compound & system & method & remark & binding energy of H referenced to interstitial H (1.5 Å into the amorphous SiO$_2$), Fermi energy at the VBM of Si, positive = bound [eV] & H binding energy (positive if bound) relative to interstitial H 1.5 Å into amorphous SiO$_2$, Fermi level at mid-gap of Si [eV] & H dissociation energy to an interstitial site 1.5 Å into a-SiO$_2$, E$_F$ at the Si CBM (positive if bound) [eV] \\
\hline
O dangling bond (backed by one Si) with added H near the interface of SiO2 on Si(111) (model 2) & 0.7 Å deep in a-SiO$_2$, measured from interface 2 & HSE06 & one site in one model; a lower structure may be missing; this method missed its lab check & 2.55 & 2.80 & 2.78 \\